TiWNi4 (space group F-43m) | PET-OMat-S (machine-learned potential) | longitudinal speed of sound in a polycrystal 5.659 km/s | transverse speed of sound in a polycrystal 3.025 km/s | elastic Debye temperature 435.3 K
BaTaO3 (space group Pm-3m) | PET-OMat-S (machine-learned potential) | longitudinal speed of sound in a polycrystal 5.736 km/s | transverse speed of sound in a polycrystal 3.101 km/s | elastic Debye temperature 427.0 K